First-principles data

Crystal & System & Functional & Remark & log10 of the number of barrier crossings per second per free site from the gas at 1 Torr, 1000 °C \\
\hline
otherwise H-terminated Si(001)-(2×1) & reaction SnH4(g) → SnH3* + H* (dissociative adsorption) at the two atoms of one dimer (bare Si and bare Si), 2.36 nm² cell & transition-state theory on HSE06-D3(BJ)//r2SCAN+rVV10 with a ωB97M-V cluster correction & r2SCAN+rVV10 missed its lab check on barriers; a lower path may exist & 4.4 \\